Computed values

Crystal  Symmetry  Case  measured  Method  Remark  ΔH_f [eV/atom]
orthorhombic Ti4Ta2HfVSi8  Cmmm  -  -  AM05  -  -0.5
monoclinic HfSnGe4Si2O16  Cm  -  -  DFT (r2SCAN)  -  -2.3
ramsdellite MnO2  Pnma  -  formation enthalpy = -520.1 kJ/mol (orthorhombic, 298 K)  DFT (PBEsol)  not the ground state  -1.7
HfN  P63/mmc  -  HfN (Fm-3m): formation enthalpy = -368.84 kJ/mol (298 K)  vdW-DF-C09  doubtful: it includes the strain energy of another functional's geometry  -2.2
strontianite (SrCO3)  Pnma  -  formation enthalpy = -291.9 kcal/mol (strontianite, 298 K)  SevenNet-0 (machine-learned potential)  -  -2.3
Hf4Nb2CN5  P-3m1  -  -  DFT (PBEsol)  -  -1.6
monoclinic Ga4SnO8  C2/m  -  -  DFT (PBEsol)  -  -1.9
monoclinic SnGeSiN4  P21/m  -  -  DFT (r2SCAN)  doubtful  -0.3
monoclinic HfZrGeSiO8  Pm  -  -  DFT (PBEsol)  -  -2.8
orthorhombic MnCoP  Pnma  -  -  PW91  doubtful: it includes the strain energy of another functional's geometry  -0.6
monoclinic HfPtS2Te2  Pm  two-dimensional (2D) nanosheet, 1 monolayer  -  rev-vdW-DF2  -  -0.7
cubic Sc3InN4  Pm-3m  -  -  PET-OMat-S (machine-learned potential)  -  -1.4
rhombohedral CuAl2S4  R3m  -  -  PBE+D3(BJ)  -  -0.8
rhombohedral Cr2Te3  R-3  -  -  LAK  doubtful: it includes the strain energy of another functional's geometry  -0.3
cubic Ge7C  P-43m  -  -  DFT (PBE)  -  0.3
perovskite MgGeO3  Pnma  -  MgGeO3 (phase not stated): formation enthalpy = -1208.3 kJ/mol (298 K)  DFT (LDA)  doubtful: it includes the strain energy of another functional's geometry  -2.5
cubic Sn3Si5  P-43m  -  -  r²SCAN+rVV10  doubtful: it includes the strain energy of another functional's geometry  0.1
monoclinic YSc4N5  C2/m  -  -  DFT (PBE)  -  -1.8
tetragonal SnSiO4  I41md  -  -  MACE-MPA-0+D3(BJ) (machine-learned potential)  -  -2.3
monoclinic Ti2Cl3Br3  Pm  -  -  PBE+D3(BJ)  -  -1.6
monoclinic Pt2Al9  P21/c  -  -  DFT (PBEsol)  -  -0.5
tetragonal Ba3GeO5  I4/mcm  -  -  SevenNet-l3i5 (machine-learned potential)  -  -2.5
WMoGeSi3  Amm2  -  -  PET-OMat-S (machine-learned potential)  -  -0.3
monoclinic TiVTe4  P2/m  two-dimensional (2D) nanosheet, 1 monolayer  -  PBE+D3(BJ)  -  -0.3
monoclinic TaWMoS6  Cm  -  -  r²SCAN+rVV10  -  -1.1
Hg4Mg3Zn3S4Te6  Pm  -  -  DFT (PBEsol)  -  -0.4
ZnCd7S2Se2Te4  Pm  -  -  DFT (PBEsol)  -  -0.5
orthorhombic Na3Ba2SrP3  Amm2  -  -  MACE-MPA-0 (machine-learned potential)  -  -0.8
δ-Ni2Si  -  -  formation enthalpy = -33.5 kcal/mol, or -0.484 eV/atom (298 K, listed as formation energy)  MACE-MPA-0 (machine-learned potential)  -  -0.6
rhombohedral RbAgC2N2  R-3  -  -  PBE+D3  doubtful: it includes the strain energy of another functional's geometry  0.0
WIrO4  P-421m  -  -  DFT (PBEsol)  -  -1.4
NbWTe3S  -  sheet  -  SevenNet-0 (machine-learned potential)  -  -0.5